Computed values

compound	case	functional	remark	free-surface segregation energy from an interstitial site in bulk Ag (negative if bound) (solute left where the cleavage finds it) [eV]
O at the Σ5 (210)[001] symmetric tilt grain boundary in fcc Ag	one solute atom per 0.75 nm²	r2SCAN	not checked against measurements	-0.87